According to DFT (r2SCAN), ScZr2Ti2 (P4/mbm) has an unscreened intraband plasma energy of 3.54 eV, an unscreened plasma energy (minimum over polarisation directions) of 2.55 eV, a lowest-energy plasmon of 8.89 eV, a plasmonic quality factor −ε_1/ε_2 at 633 nm of 0.08, a total solar absorptance of an opaque surface of 40 % and a T_lum (film thickness 10 nm) of 18 %.
According to DFT (r2SCAN), Au7Ga (Fm-3m) has an unscreened intraband plasma energy of 6.74 eV, a plasmonic quality factor −ε_1/ε_2 at 633 nm of 1.1, a total solar absorptance of an opaque surface of 25 %, a T_lum (film thickness 10 nm) of 37 % and an average interband dielectric loss factor ε″ over the 800–2500 nm band of 38.
At the DFT (r2SCAN) level, Mg9AgIn2 (P4/mmm) shows an unscreened intraband plasma energy of 6.76 eV, an unscreened plasma energy (minimum over polarisation directions) of 6.32 eV, a lowest-energy plasmon of 11.02 eV, a plasmonic quality factor −ε_1/ε_2 at 633 nm of 2.3, a total solar absorptance of an opaque surface of 15 % and a T_lum (film thickness 10 nm) of 22 %.
At the DFT (r2SCAN) level, Mg6PdAu5 (Immm) shows an unscreened intraband plasma energy of 7.92 eV, an unscreened plasma energy (minimum over polarisation directions) of 7.69 eV, a plasmonic quality factor −ε_1/ε_2 at 633 nm of 1.8, a total solar absorptance of an opaque surface of 16 %, a T_lum (film thickness 10 nm) of 26 % and a width of the photon-energy range with hyperbolic dispersion of 0.00 eV.
According to DFT (r2SCAN), Hf5In3P (P63/mcm) has an unscreened intraband plasma energy of 2.92 eV, an unscreened plasma energy (minimum over polarisation directions) of 2.14 eV, a lowest-energy plasmon of 14.52 eV, a total solar absorptance of an opaque surface of 47 %, a T_lum (film thickness 10 nm) of 25 % and a width of the photon-energy range with hyperbolic dispersion of 0.00 eV.
At the DFT (r2SCAN) level, Sc6AgAl5 (Cmmm) shows an unscreened intraband plasma energy of 2.99 eV, an unscreened plasma energy (minimum over polarisation directions) of 2.80 eV, a lowest-energy plasmon of 13.97 eV, a plasmonic quality factor −ε_1/ε_2 at 633 nm of 0.07, a total solar absorptance of an opaque surface of 45 % and a T_lum (film thickness 10 nm) of 22 %.
At the DFT (r2SCAN) level, In4Sn5 (C2/m) shows an unscreened intraband plasma energy of 7.80 eV, an unscreened plasma energy (minimum over polarisation directions) of 5.47 eV, a lowest-energy plasmon of 12.45 eV, a plasmonic quality factor −ε_1/ε_2 at 633 nm of 1.1, a total solar absorptance of an opaque surface of 16 % and a T_lum (film thickness 10 nm) of 10 %.
According to DFT (r2SCAN), LaMgNi8B2 (P6/mmm) has an unscreened intraband plasma energy of 2.87 eV, an unscreened plasma energy (minimum over polarisation directions) of 2.11 eV, a lowest-energy plasmon of 12.21 eV, a plasmonic quality factor −ε_1/ε_2 at 633 nm of 0.27, a total solar absorptance of an opaque surface of 38 % and a T_lum (film thickness 10 nm) of 24 %.
According to DFT (r2SCAN), CuZn6Ga2 (Immm) has an unscreened intraband plasma energy of 8.09 eV, an unscreened plasma energy (minimum over polarisation directions) of 7.81 eV, a lowest-energy plasmon of 12.53 eV, a plasmonic quality factor −ε_1/ε_2 at 633 nm of 1.1, a total solar absorptance of an opaque surface of 20 % and a T_lum (film thickness 10 nm) of 25 %.
At the DFT (r2SCAN) level, Ca3GaAlSn2 (Imm2) shows an unscreened intraband plasma energy of 2.63 eV, an unscreened plasma energy (minimum over polarisation directions) of 1.26 eV, a lowest-energy plasmon of 12.60 eV, a total solar absorptance of an opaque surface of 56 %, a T_lum (film thickness 10 nm) of 22 % and a width of the photon-energy range with hyperbolic dispersion of 0.55 eV.
According to DFT (r2SCAN), YSc2AlN (P4/mmm) has an unscreened intraband plasma energy of 3.06 eV, an unscreened plasma energy (minimum over polarisation directions) of 2.97 eV, a lowest-energy plasmon of 0.67 eV, an interband absorption edge of 0.82 eV, a width of the transparent window on the high-energy side of the plasmon of 0.16 eV and a total solar absorptance of an opaque surface of 52 %.
At the DFT (r2SCAN) level, BaPdIn (Pbcm) shows an unscreened intraband plasma energy of 2.76 eV, an unscreened plasma energy (minimum over polarisation directions) of 1.24 eV, a lowest-energy plasmon of 9.34 eV, a plasmonic quality factor −ε_1/ε_2 at 633 nm of 0.47, a total solar absorptance of an opaque surface of 42 % and a T_lum (film thickness 10 nm) of 34 %.
According to DFT (r2SCAN), Pd5GaP (P4/mmm) has an unscreened intraband plasma energy of 3.14 eV, an unscreened plasma energy (minimum over polarisation directions) of 2.94 eV, a lowest-energy plasmon of 16.16 eV, a plasmonic quality factor −ε_1/ε_2 at 633 nm of 0.12, a total solar absorptance of an opaque surface of 38 % and a T_lum (film thickness 10 nm) of 16 %.
At the DFT (r2SCAN) level, Rh3AgZn4 (P4/mmm) shows an unscreened intraband plasma energy of 5.37 eV, an unscreened plasma energy (minimum over polarisation directions) of 4.41 eV, a plasmonic quality factor −ε_1/ε_2 at 633 nm of 0.19, a total solar absorptance of an opaque surface of 38 %, a T_lum (film thickness 10 nm) of 27 % and a width of the photon-energy range with hyperbolic dispersion of 0.00 eV.
According to DFT (r2SCAN), Ni3Rh4 (Immm) has an unscreened intraband plasma energy of 5.48 eV, an unscreened plasma energy (minimum over polarisation directions) of 4.58 eV, a lowest-energy plasmon of 23.67 eV, a plasmonic quality factor −ε_1/ε_2 at 633 nm of 0.64, a total solar absorptance of an opaque surface of 24 % and a T_lum (film thickness 10 nm) of 13 %.
According to DFT (r2SCAN), Y2NiP2 (P63/mmc) has an unscreened intraband plasma energy of 2.70 eV, an unscreened plasma energy (minimum over polarisation directions) of 1.77 eV, a lowest-energy plasmon of 16.74 eV, a total solar absorptance of an opaque surface of 58 %, a T_lum (film thickness 10 nm) of 38 % and a width of the photon-energy range with hyperbolic dispersion of 0.21 eV.